DFT results

AgInV2O6 (silver indium vanadium oxide) (#123) by PBE+U (remark: doubtful) => highest spin moment of any atom 0.942 Bohr magnetons
VTiNbO6 (vanadium titanium niobium oxide) (#8), biaxially strained by -1.5% in the (001) plane by PBE => highest spin moment of any atom 1.606 Bohr magnetons, strain energy per atom 4.776 meV per atom, ⟨σ∥⟩ (tension positive) -4.063 GPa
BaCoF4 (barium cobalt fluoride) (#36), biaxially strained by +1% in the (001) plane by PBEsol => highest spin moment of any atom 2.678 Bohr magnetons, strain energy per atom 0.528 meV per atom, ⟨σ∥⟩ (tension positive) 0.804 GPa [measured: unstrained BaCoF4 (Cmc21): ordered moment = 3.4 μB (for Co, 4.7 K)]
Sr2V3Ag2O10 (Fmm2) by PBE+U => highest spin moment of any atom 0.980 Bohr magnetons